DFT (r2SCAN) predicts that a vacant O site (Va_O) in rutile SnO2 in P4_2/mnm, #136 (charge state +2) (remark: such values missed their lab check, which had only other elements) has an initial-state Sn 3d binding-energy shift from the perfect crystal (one atom 2.3 Å from the defect's centre, the lower in value of 2 sorts there) of 1.14 eV and an initial-state Sn 3d binding-energy shift from the perfect crystal (mean over 2 atoms 2.3 Å from the defect's centre, the higher in value of 2 sorts there) of 1.24 eV.